DFT results

| Crystal | Symmetry | Theory | Zr–P nearest-neighbor distance [angstrom] | Y–P nearest-neighbor distance [angstrom] |
|---|---|---|---|---|
| yttrium zirconium phosphide (Y2ZrP3) | I4/mmm | r2SCAN | 2.68 | 2.76 |